PBE+D3 run on In₂GaNSb₂ (100) surface (I4̄m2, #119), 6.1 Å film (remark: doubtful: the cell's symmetry or starting geometry may have kept it from a lower structure) finished: work function Φ = 4.3 eV
PBEsol run on NbRuCoAl (110) surface (P4mm, #99), 4.3 Å film finished: work function Φ = 4.6 eV
PBEsol run on L10 iron platinum (110) surface (P4/mmm, #123), 7.6 Å film finished: work function Φ = 5.1 eV
PBEsol run on CrAsS₄, two-dimensional structure (remark: not the ground state) finished: work function Φ = 5.7 eV
r2SCAN+SOC run on α-molybdenum diboride (112̄0) surface (P6/mmm, #191), 7.5 Å film finished: work function Φ = 5.3 eV
PBEsol run on ZrPtSi₂ (100) surface (Pmn2₁, #31), 8.1 Å film finished: work function Φ = 4.2 eV
PBE run on TiAl2 (I41/amd), (001) surface, 12.1 Å film finished: work function Φ = 4.0 eV
WC run on ThCr2Si2-type SrCo₂P₂ (101) surface, 10.6 Å film finished: work function Φ = 4.2 eV
PBE run on L12 PtFe3 (Pm-3m), (111) surface, 4.3 Å film finished: work function Φ = 4.8 eV
optB88-vdW run on indium metal (In) (I4/mmm, #139), (001) facet, 9.1 Å film finished: work function Φ = 3.8 eV [observed: In (tetragonal, I4/mmm): work function = 4.12 eV]
rev-vdW-DF2 run on AlSb (I-4m2), (100) surface, 10.9 Å film finished: work function Φ = 4.4 eV [observed: AlSb (zincblende, F-43m): work function = 4.86 eV]
PBE run on AuIn2Sn2 (C2/m), (001) surface, 12.7 Å film finished: work function Φ = 4.0 eV